Calculated properties

V2AlO4 (#141), neutral Al antisite on the vanadium site, cell size N_atoms = 28
functional: DFT-PBEsol
net spin magnetic moment per cell: 1.965 Bohr magnetons
largest on-site spin moment: 2.252 Bohr magnetons

ordered Ga0.5Al0.5N (#8), neutral missing N atom (site 3 of 6), cell size N_atoms = 24
functional: DFT-HSE06
remark: doubtful
net spin magnetic moment per cell: 0.500 Bohr magnetons
largest on-site spin moment: 0.047 Bohr magnetons

low cristobalite (silica), substitutional B on the Si site, 25% B doping
functional: DFT-PBEsol
net spin magnetic moment per cell: 1 Bohr magnetons
largest on-site spin moment: 0.192 Bohr magnetons

manganese(II) oxide (#166), neutral missing O atom, +4.5% biaxial strain in the (0001) plane, 32-atom supercell
functional: DFT-r2SCAN
net spin magnetic moment per cell: 0.000 Bohr magnetons
largest on-site spin moment: 4.221 Bohr magnetons

ordered KO3Br0.5Cl0.5 (#160), neutral missing K atom (site 1 of 2), cell size N_atoms = 70
functional: DFT-PBEsol
remark: doubtful: the moment doesn't fit the electron count, so bands are partly filled on this k-mesh
net spin magnetic moment per cell: 0.614 Bohr magnetons
largest on-site spin moment: 0.014 Bohr magnetons

chromium(III) fluoride (#167), neutral F self-interstitial, cell size N_atoms = 32
functional: BLYP
net spin magnetic moment per cell: 23 Bohr magnetons
largest on-site spin moment: 2.740 Bohr magnetons

In2Si2O7 (C2/m), N substituting for O (site 2 of 3), 7.14% N
functional: DFT-PBEsol
net spin magnetic moment per cell: 1 Bohr magnetons
largest on-site spin moment: 0.493 Bohr magnetons

CsCuO2 (Cmcm), Zn substituting for Cu, 25% Zn
functional: LDA+U
net spin magnetic moment per cell: 1 Bohr magnetons
largest on-site spin moment: 0.145 Bohr magnetons

ordered Si0.75Ge0.25O2 (#5), neutral Li interstitial defect, cell size N_atoms = 24
functional: SCAN
net spin magnetic moment per cell: 1 Bohr magnetons
largest on-site spin moment: 0.226 Bohr magnetons

defect chalcopyrite mercury gallium selenide, neutral Se antisite on the Ga site (site 2 of 2), cell size N_atoms = 35
functional: DFT-PBEsol
net spin magnetic moment per cell: 1 Bohr magnetons

chalcopyrite Ga0.5Al0.5P, neutral P antisite on the Ga site, cell size N_atoms = 32
functional: DFT-PBEsol
remark: doubtful
net spin magnetic moment per cell: 0.215 Bohr magnetons
largest on-site spin moment: 0.029 Bohr magnetons

4H-SiC (P63mc), N substituting for C (site 2 of 2), 1 in 16
functional: revPBE
remark: doubtful
net spin magnetic moment per cell: 0.188 Bohr magnetons
largest on-site spin moment: 0.010 Bohr magnetons

zinc-blende aluminum arsenide, neutral missing Al atom, cell size N_atoms = 32
functional: PBE+D3(BJ)
remark: doubtful: the moment doesn't fit the electron count, so bands are partly filled on this k-mesh
net spin magnetic moment per cell: 1.881 Bohr magnetons
largest on-site spin moment: 0.327 Bohr magnetons

double perovskite cesium sodium lanthanum chloride, substitutional Sr on the Na site, 1 out of 4
functional: PBE0@PBE
remark: doubtful: differences from other cells or methods may come from unequal k-meshes, smearings or other settings
net spin magnetic moment per cell: 0.990 Bohr magnetons
largest on-site spin moment: 0.078 Bohr magnetons

GeSb2Se2Te2, neutral Ge antisite on the Sb site (next to 6 Te) in a sheet, cell size N_atoms = 28
functional: DFT-PBE
net spin magnetic moment per cell: 0.998 Bohr magnetons
largest on-site spin moment: 0.088 Bohr magnetons

ordered Mg0.125Cd0.375Zn0.5O (#8), substitutional Cu on the Zn site (site 1 of 3), 12.5% Cu doping
functional: PW91
net spin magnetic moment per cell: 1 Bohr magnetons
largest on-site spin moment: 0.561 Bohr magnetons

Mg2SnGeO6 (R3), In substituting for Sn, 1 in 4
functional: LAK
net spin magnetic moment per cell: 1 Bohr magnetons
largest on-site spin moment: 0.160 Bohr magnetons

Ruddlesden-Popper strontium orthotitanate, substitutional Bi on the Ti site, 1 out of 5
functional: DFT-PBEsol
net spin magnetic moment per cell: 0.999 Bohr magnetons
largest on-site spin moment: 0.209 Bohr magnetons

Mg4HfN4 (P-43m), C substituting for N, 1 in 16
functional: revTPSS
net spin magnetic moment per cell: 1 Bohr magnetons
largest on-site spin moment: 0.310 Bohr magnetons

CdGa4As4Se (#8), neutral Cd antisite on the Ga site (site 1 of 4), cell size N_atoms = 30
functional: PW91
remark: doubtful
net spin magnetic moment per cell: 0.000 Bohr magnetons
largest on-site spin moment: 0.000 Bohr magnetons

Fe2P-type barium iodide, substitutional Te on the I site (11-fold site), 8.33% Te doping
functional: DFT-PBEsol
net spin magnetic moment per cell: 1 Bohr magnetons

LaScSi2O7 (#5), substitutional N on the O site (site 3 of 4), 7.14% N doping
functional: DFT-PBE
net spin magnetic moment per cell: 1 Bohr magnetons
largest on-site spin moment: 0.531 Bohr magnetons

NiPS3 (C2/m), neutral S-on-Ni antisite, 30-atom cell
functional: vdW-DF2
net spin magnetic moment per cell: 2 Bohr magnetons
largest on-site spin moment: 1.190 Bohr magnetons

ordered In0.5Al0.5Sb (#160), neutral missing Sb atom (next to 3 Al and 1 In), cell size N_atoms = 28
functional: DFT-PBEsol
remark: doubtful: the moment doesn't fit the electron count, so bands are partly filled on this k-mesh
net spin magnetic moment per cell: 0.739 Bohr magnetons
largest on-site spin moment: 0.093 Bohr magnetons